Calculated properties

DFT (r2SCAN) run on naldrettite (Pd2Sb), DFT-r2SCAN optimised structure, a0 < c0 < b0 finished: ballistic conductance per unit area across the (111) plane = 0.279 ×10¹⁵ S/m²
hybrid DFT (HSE06) run on La2Te5 in Cmcm, r2SCAN structure, axes a < c < b (remark: without dispersion, so weakly bound layers or chains may lie too far apart) finished: ballistic conductance per unit area across the (111) plane = 0.346 ×10¹⁵ S/m²
DFT (r2SCAN) run on Ca5Pt3 in I4/mcm, r2SCAN structure finished: ballistic conductance per unit area across the (001) plane = 0.255 ×10¹⁵ S/m², ballistic conductance per unit area across the (100) plane = 0.203 ×10¹⁵ S/m², ballistic conductance per unit area across the (110) plane = 0.203 ×10¹⁵ S/m², ballistic conductance per unit area across the (101) plane = 0.241 ×10¹⁵ S/m², ballistic conductance per unit area across the (111) plane = 0.231 ×10¹⁵ S/m²
DFT-PBEsol run on tetragonal Hf3Sb in I-4, #82, r2SCAN-optimized geometry finished: ballistic conductance per unit area across the (001) plane = 0.199 ×10¹⁵ S/m², ballistic conductance per unit area across the (100) plane = 0.149 ×10¹⁵ S/m², ballistic conductance per unit area across the (110) plane = 0.151 ×10¹⁵ S/m², ballistic conductance per unit area across the (101) plane = 0.192 ×10¹⁵ S/m², ballistic conductance per unit area across the (111) plane = 0.187 ×10¹⁵ S/m²
RPBE run on L12 Rh3Zr (remark: not checked against measurements) finished: ballistic conductance per unit area across the (001) plane = 0.986 ×10¹⁵ S/m², ballistic conductance per unit area across the (110) plane = 1.00 ×10¹⁵ S/m², ballistic conductance per unit area across the (111) plane = 1.03 ×10¹⁵ S/m², ⟨G/A⟩ in the ballistic limit, averaged over all plane normals = 1.01 ×10¹⁵ S/m²
r2SCAN+SOC run on orthorhombic As2Hf in Pnma, #62, geometry optimized at the r²SCAN level, axis convention b < a < c finished: ballistic conductance per unit area across the (111) plane = 0.0742 ×10¹⁵ S/m²
hybrid DFT (HSE06) run on NbRh in P2/m (remark: not checked against measurements; the lattice has imaginary phonons at 295 K in one or more functionals; this method has a lower state, which isn't used) finished: ballistic conductance per unit area across the (111) plane = 1.00 ×10¹⁵ S/m², ⟨G/A⟩ in the ballistic limit, averaged over all plane normals = 0.933 ×10¹⁵ S/m²
r2SCAN+SOC run on orthorhombic B2Mo2Os in Pnnm, #58, r2SCAN-optimized geometry with lattice parameters c < a < b finished: ballistic conductance per unit area across the (001) plane = 0.671 ×10¹⁵ S/m², ballistic conductance per unit area across the (100) plane = 0.405 ×10¹⁵ S/m², ballistic conductance per unit area across the (010) plane = 0.489 ×10¹⁵ S/m², ballistic conductance per unit area across the (110) plane = 0.449 ×10¹⁵ S/m², ballistic conductance per unit area across the (101) plane = 0.633 ×10¹⁵ S/m², ballistic conductance per unit area across the (011) plane = 0.656 ×10¹⁵ S/m²